Task: estimate the PBEsol on r2SCAN geometries result for Cd on Ti's site in RuTi (Pm-3m) (rich limits set by the pure elements or spontaneous vacancies, ignoring other compounds) (remark: not checked against measurements; may not be converged with the cell's size).
Answer: solution energy of Cd under Ru-rich conditions, relative to bulk Cd 0.44 eV and solution energy of Cd under Ti-rich conditions, relative to bulk Cd 1.95 eV

Task: estimate the HSE06 hybrid DFT result for a near-interface hydrogen interstitial in SiO2/Si(001) model 2 (d = 0.1 Å into Si from interface 1, 2-fold Si coordination for q = +1, 1-fold for q = -1) (remark: one site in one model; includes a wider rearrangement of the stack; its rebonding leaves an atom further out short of a bond; its depth differs with its charge; this method missed its lab check).
Answer: trap energy E_T − E_V for the +1/-1 transition, referenced to the Si valence band 0.75 eV, (+1/-1) charge transition level below the CBM of Si 0.37 eV, defect level (+1/-1) above E_V of a-SiO2 4.52 eV and trap depth below the conduction band of amorphous SiO2, +1/-1 transition 2.96 eV

Task: estimate the HSE06 hybrid DFT result for sulfur replacing oxygen neighboring a vacancy on the oxygen sublattice in monoclinic hafnia (most favourable atomic arrangement for each defect charge) (remark: its two charges lie on unlike sites or axes; not checked against measurements).
Answer: double donor level (+/2+) above E_v 4.33 eV, pressure coefficient of the (+2/+1) transition level relative to the valence band maximum -34 meV/GPa and pressure coefficient of E_C − ε(+2/+1) 34 meV/GPa

Task: estimate the PBEsol (partly with r2SCAN force constants) + T-matrix result for strontium replacing zinc in indium gallium zinc oxide (#160) (ordered model, charge q = 0) (remark: not checked against measurements; the real, disordered material conducts heat much less well).
Answer: minimum resonant phonon-scattering frequency, sharp or broad, from the phase shifts δ(ω) 2.1 THz

Q: What does HSE06 hybrid DFT give for gold replacing tin in rutile tin dioxide (#136) (net magnetization 0 μB (q = +1), 1 μB (q = 0)) (remark: such values missed their lab check)?
A: The emission linewidth at 0 K for hole capture by the 0 charge state is 0.56 eV.

Q: What does HSE06-D3(BJ)//r2SCAN+rVV10 give for the etch step (*Si)GeCl3 + *Si-Cl → *Si-*Si + GeCl4(g), where the two that stay were already bonded before the step (GeCl4 leaving, with a neighbour's Cl; once the site has reacted with 2 Cl2; Ge in place of the reacting Si atom) on (2×1)-reconstructed Si(100) carrying one Cl on every dimer atom (A = 1.18 nm² per surface cell) (remark: r2SCAN+rVV10 missed its lab check on barriers; includes the strain of a crowded layer)?
A: The reverse activation energy from the adsorbed products is 0.53 eV.

Task: estimate the r2SCAN meta-GGA result for an H atom (neighbours In at 1.73 Å (which has 4 O); nearest O at 2.43 and 2.69 Å) at an O vacancy holding two H (charge 0; as two H on metals; the missing O was bonded to 3 In; nearest metals In at 1.9 Å, In at 2.1 Å, In at 2.3 Å, In at 3.1 Å and Ga at 3.4 Å) in amorphous mixed oxide of indium, gallium and zinc in the atomic proportions 2:1:1 (remark: such values missed their lab check, which had only other elements; a learned potential made the glass).
Answer: ²H QCC (C_Q) 0.058 MHz and η (EFG) 0.06

Q: What does PBE0-D3(BJ)/SMD//B3LYP-D4 give for HF2⁻-induced splitting of GeH2(SiH3)-SiH3 (SiGe model cluster) at its Ge–Si bond under aqueous conditions (etchant 1 mol dm⁻³, 1 additional explicit solvent water, direct route with no adduct) (remark: this method missed its lab check; with so few waters the barrier may be far off; ωB97M-V's barriers for Ge and SiGe are far above those from measured etch rates)?
A: The largest free energy barrier at 25 °C measured from the reactants or any preceding minimum is 162.5 kJ/mol and the log10 of the Eyring rate constant per bond (s⁻¹) at 25 °C and 1 M etchant is -15.7.

Q: What does PBE0-D3(BJ)/SMD//B3LYP-D4 give for the aqueous cleavage of the Si-Cl bond of Si(SiH3)3-Cl (a cluster model of silicon after a halogen's etch) by HF2⁻ (6 further explicit waters, etchant at 1 mol/L, associative path) (remark: this method missed its lab check; rough, as its top isn't a saddle)?
A: The largest free energy barrier at 25 °C measured from the reactants or any preceding minimum is 44.0 kJ/mol and the log10 of the Eyring rate constant per bond (s⁻¹) at 25 °C and 1 M etchant is 5.1.

Q: What does r2SCAN+rVV10//rev-vdW-DF2 give for the reaction TaH3Cp2* → TaH3(Cp)* + (Cp)* on N-terminated ε-TaN(10-11) (remark: the same calculation in rev-vdW-DF2 missed its lab check; it probably has a faster way to split)?
A: The transition-state level on the energy profile, with the gas-phase reactant as zero is -3.30 eV.

Task: estimate the RPBE//rev-vdW-DF2 result for the reaction Co(acac)3* → Co(CH3C(O)CHC(CH2)O)(acac)2* + H* on Si-terminated CoSi2(111) precovered with 2.0 N(CH3)2 per nm² (1.49 nm² cell, acac: acetylacetonate).
Answer: transition-state level on the energy profile, with the gas-phase reactant as zero 3.38 eV

Task: estimate the HSE06//r2SCAN+rVV10 result for the removal of one surface atom as TiF4(g) on initially clean anatase TiO2(001) after adsorption of 7.0 HF/nm² (A = 1.28 nm² per surface cell) (remark: not checked against measurements; a rebuilt layer, which a real surface needn't reach; an upper bound; the starting surface has a lower form).
Answer: removal energy at the easiest site found, with any ligands taken from the surface 3.62 eV

Task: estimate the r2SCAN on HSE06 geometries result for silicon replacing phosphorus in zinc-blende gallium phosphide (#216) (charge 0, spin 1/2, about Cs symmetry, nucleus: Ga with 3 P at 2.34 to 2.36 Å and 1 Si at 2.45 Å, 2.45 Å from the atom with the most spin) (remark: probably depends on the cell's size; sensitive to the k-mesh; the isotropic part lacks core polarization; in a test radical the isotropic part was over 25% off the all-electron value).
Answer: ⁶⁹Ga isotropic hyperfine coupling 24.2 MHz and axial hyperfine coupling constant b of ⁶⁹Ga (with A∥ = a + 2b) 29.5 MHz

Q: What does HSE06 on r2SCAN geometries give for a Ga atom (bonded to 4 O at 1.83 to 1.87 Å) (the 3rd highest in coupling of 3 such) in a-Ga-Zn-O (cation ratio Ga:Zn = 2:1) (sample 4, generated by quenching, no defect introduced) (remark: such values missed their lab check; a learned potential made the glass)?
A: The ⁷¹Ga quadrupolar coupling constant C_Q is -11.3 MHz.

Q: What does r2SCAN meta-GGA give for Si on Hf's site next to interstitial H in HfSiO4 (I41/amd) (charge -1) (remark: such values missed their lab check)?
A: The ΔE_B(O 1s) w.r.t. perfect bulk (initial-state approx., 1 atom, 2.5 Å from defect center) is -1.02 eV and the ΔE_B(O 1s) w.r.t. perfect bulk (initial-state approx., 1 atom, 2.6 Å from defect center) is -1.35 eV.

Task: estimate the r2SCAN meta-GGA result for an O atom (bonded to 4 In; 3.16 Å from the defect) at interstitial H (charge -1; as H on metal; nearest metals In at 2.0 Å, In at 2.0 Å, Ga at 3.0 Å, Ga at 3.2 Å and In at 3.5 Å) in a-In-Ga-O (cation ratio In:Ga = 2:1) (remark: such values missed their lab check; a learned potential made the glass; usually not the lowest form at this charge; includes a lasting rearrangement of the glass).
Answer: C_Q(¹⁷O) 1.98 MHz and η (EFG) 0.79

Task: estimate the HISS result for interstitial O2 in amorphous Ga-Zn-O (Ga:Zn = 5:1) (at a void-edge site hosting molecular O2 (S = 1) at q = 0, neither O coordinated to a metal, E_F = E_C, O2 gas reference) (remark: a learned potential made the glass; not checked against measurements, and a related check on crystals missed; without dispersion; one site in one model).
Answer: defect formation energy, q = 0 1.14 eV, defect formation energy, q = -1 -0.54 eV and defect formation energy, q = -2 -1.83 eV

Q: What does DD-RSH-CAM give for cobalt replacing molybdenum in 2H-molybdenum disulphide (#194) (remark: less sure for a partly filled d or f shell; this method missed its lab check)?
A: The double acceptor level (2-/-) below E_c is 0.49 eV.

Task: estimate the DD-r2SCAN result for a vacancy on the arsenic sublattice in zinc-blende aluminum arsenide (net magnetization 1 μB (q = 0), 0 μB (q = -1)) (remark: one charge is never the lowest (negative U)).
Answer: acceptor level (-/0) above E_v 1.42 eV and acceptor level (-/0) below E_c 0.92 eV

Task: estimate the ωB97M-V/SMD//B3LYP-D4 result for HF cleavage of the Si-O bond in Si(CH2OH)(OH)2-OSiH3, a cluster model of a low-k film or silane monolayer, in aqueous solution (with 3 extra explicit water molecules and 1 M etchant, via an associative route) (remark: this method missed its lab check).
Answer: largest free energy barrier at 25 °C measured from the reactants or any preceding minimum 51.3 kJ/mol, log10 of the Eyring rate constant per bond (s⁻¹) at 25 °C and 1 M etchant 3.8 and dilute-limit log k at 25 °C (k = second-order Eyring rate constant per bond in M⁻¹ s⁻¹) 3.8

Task: estimate the optB88-vdW//rev-vdW-DF2 result for the bond-breaking step Al(CH3)I* → AlI* + CH3* on η2-CuAl(001) (b < c < a) terminated in Al/Cu (remark: the same calculation in rev-vdW-DF2 missed its lab check).
Answer: E_TS − E_IS, with the adsorbed reactant as initial state 0.61 eV

Q: What does HISS give for interstitial oxygen in wurtzite zinc oxide (#186) (net magnetization 1 μB (q = +1), 0 μB (q = 0)) (remark: such barriers missed their lab check, and real ones can be far lower)?
A: The electron capture barrier E_b (classical, CCD, initial charge state q = +1) is 0.14 eV, the nonradiative electron capture barrier in the Marcus approximation, charge state +1 before capture is 0.22 eV, the hole capture barrier E_b (classical, CCD, initial charge state q = 0) is 0.01 eV and the E_b (Marcus), hole capture, q = 0 is 0.02 eV.

Q: What does r2SCAN meta-GGA give for gallium replacing silicon neighboring magnesium replacing silicon in 4H-silicon carbide (4H polytype, charge -1, Cs symmetry, atom: the defect's Mg, with 4 C as neighbours) (remark: the ground state's spin is unsure)?
A: The largest eigenvalue of the on-site force-constant matrix (all other atoms held fixed) is 13.4 eV/Å², the on-site force constant along the intermediate principal axis (all other atoms fixed) is 10.6 eV/Å² and the minimum principal value of the onsite force-constant tensor Φ_ii (all other atoms clamped) is 9.63 eV/Å².

Task: estimate the rev-vdW-DF2 result for Si3H8 adsorbed on Ru/Si-terminated CsCl-type RuSi(110) precovered with 6.2 CO per nm² (lateral cell area: 0.97 nm²) (remark: it may split as it lands).
Answer: nearest surface Ru distance from adsorbate Si 2.49 Å, shortest silicon-silicon bond from adsorbate to surface 2.79 Å, nearest surface Ru distance from adsorbate H 1.69 Å, longest Si-H bond length in the adsorbate 1.79 Å and max. Si-Si bond length (adsorbate) 2.36 Å

Task: estimate the r2SCAN meta-GGA result for Ba on Zn's site in zinc-blende ZnSe (F-43m).
Answer: number of unpaired electrons (q = +1) 1 and number of unpaired electrons (q = 0) 0.0

Task: estimate the rev-vdW-DF2 result for adsorbed PF3 on RhAl(110) (mixed Al/Rh termination, P precoverage 7.9 nm⁻²) (lateral cell area: 1.01 nm²) (remark: this method missed its lab check on clean surfaces; the layer has a lower arrangement that the search missed; the search may have missed a lower arrangement of the layer).
Answer: binding energy to the surface (negative if bound) -0.40 eV

Task: estimate the ωB97M-V/SMD//B3LYP-D4 result for the aqueous cleavage of the Si-Si bond of Si(OH)-Si at a corner of a ten-atom cage cut from silicon and capped with H, as on a (111) face (a cluster model of silicon) by water (helped by NH3) (3 further explicit waters, etchant at 1 mol/L, direct path with no adduct) (remark: this method missed its lab check; the change with temperature is unreliable).
Answer: largest free energy barrier at 80 °C measured from the reactants or any preceding minimum 68.7 kJ/mol and log10 of the Eyring rate constant per bond (s⁻¹) at 80 °C and 1 M etchant 2.7

Task: estimate the r2SCAN+rVV10 result for a surface O atom (bonded to 3 Al, and to Ga of the adsorbate; 0.1 Å below the adsorbate-free surface's top heavy atom; one of 3 alike) beside intact adsorbed GaCl3 on Al2O3(0001) (α phase, clean surface) (surface coverage 0.73 nm⁻²).
Answer: minimum bond distance r_min(O–Al) 1.80 Å, longest O–Al bond length 2.03 Å and O–Ga bond length to the adsorbate 1.98 Å

Task: estimate the r2SCAN+rVV10 result for tetragonal (P42/nmc) Hf0.5Zr0.5O2 with Y on 6.25% of the cation sites and H on 3.12% of the anion sites (stress-free, one quasi-random Hf15Zr15Y2O62H2 cell) (remark: not checked against measurements).
Answer: mean electronic dielectric constant 4.91

Task: estimate the r2SCAN+rVV10 result for WF6 on GaN(10-10) with full OH coverage of the top Ga atoms and full H coverage of the top N atoms (one per atom) (adsorbed without dissociation, 1.01/nm²) (remark: at best metastable, as a reacted form is lower in r2SCAN+rVV10; a bond of the surface opens).
Answer: deformation energy of the substrate 3.15 eV, molecular deformation energy on adsorption 3.73 eV, adsorbate-surface interaction energy E_int at the adsorbed geometry -8.31 eV and E_ads,nl (nonlocal dispersion part of the adsorption energy) -0.39 eV

Task: estimate the optB88-vdW//rev-vdW-DF2 result for the reaction SiN(CH3)2* → N(CH3)2* + Si* on Ni/Si-terminated NiSi(010) (axes b < a < c) (remark: not checked against measurements).
Answer: ΔE of reaction with adsorbates at infinite separation 0.11 eV

Task: estimate the transition-state theory with Eckart tunneling on CCSD(T)//ωB97X-D3(BJ) result for the gas-phase protolysis Al(CH3CH(CH3)O)(CH3)I + HI → Al(CH3CH(CH3)O)I2 + CH4 (remark: the same calculation in ωB97M-V missed its lab check on rates; its basis overbinds saddles with such heavy atoms, so the barrier is probably too low).
Answer: log10 of the bimolecular rate constant in cm³/(molecule·s) at 100 °C (high-pressure limit) -18.8, log10 of the bimolecular rate constant in cm³/(molecule·s) at 200 °C (high-pressure limit) -17.9, log10 of the bimolecular rate constant in cm³/(molecule·s) at 300 °C (high-pressure limit) -17.2 and log10 of the bimolecular rate constant in cm³/(molecule·s) at 400 °C (high-pressure limit) -16.7